Computed values

β-Si₃N₄(0001) surface with 6.0 NH₂ groups and 6.0 NH groups per nm², etch step (*N)2(*NH)TiF + HF(g) + H2O(g) → (*N)2TiF2···*NH2 + H2O(g) (HF adding across the Ti-N back bond (to *NH), with H2O as the proton's relay; Ti in place of the reacting Si atom), periodic slab with a lateral area of 1.50 nm²
functional: HSE06-D3(BJ)//r2SCAN+rVV10 with a CCSD(T) cluster correction
remark: r2SCAN+rVV10 missed its lab check on barriers; a lower path may exist
E(TS) − E(adsorbed reactants): 0.93 eV
barrier height relative to the separated reactants: -0.24 eV
reverse barrier from the adsorbed products: 0.98 eV

α-cristobalite SiO₂(101) surface with a single-silanol density of 4.9 nm⁻², reaction O-WF5* + H2O → O-WF4(OH)* + HF (co-reactant's ligand exchange; following O-H* + WF6 → O-WF5* + HF; the grafted W is bonded to one O of the surface), 1.63 nm² slab cell
functional: RPBE//r2SCAN+rVV10
remark: r2SCAN+rVV10 missed its lab check on barriers
surface reaction barrier from the adsorbed reactant, E_act: 1.30 eV
transition state energy with respect to the isolated reactants: 0.91 eV
reverse barrier from the adsorbed products: 0.00 eV
effective energy barrier including the desorption step (largest climb from any state to any later state): 1.30 eV

bare tetragonal SrTiO3(001), TiO2-ended, etch step CH3Cl(g) → CH3 (on 1 O) + Cl (on 1 Ti) (CH3Cl breaking its C-Cl bond), 1.21 nm² cell
functional: HSE06-D3(BJ)//r2SCAN+rVV10
remark: not checked against measurements
forward activation barrier starting from the adsorbed reactant: 1.50 eV
TS energy relative to separated reactants: 0.79 eV
transition-state energy relative to the final state, ETS − EFS: 2.38 eV

otherwise Cl-covered Si(001)-2×1, reaction Si2H6(g) → Si2H5* + H* (dissociative adsorption) at the two atoms of one dimer (bare Si and bare Si), 2.36 nm² cell
functional: rev-vdW-DF2//r2SCAN+rVV10
remark: r2SCAN+rVV10 missed its lab check on barriers
surface reaction barrier from the adsorbed reactant, E_act: 0.31 eV
transition state energy with respect to the isolated reactants: -0.38 eV
reverse barrier height Eb,rev: 1.87 eV